At the r2SCAN level, m-ZrO$_{2}$ (space group P21/c) with uncompensated oxygen vacancies at 4.69% of oxygen sites (fully relaxed Zr$_{32}$O$_{61}$ supercell) (remark: not checked against measurements) shows a calculated band-gap energy (counting any defect levels) of 0.90 eV.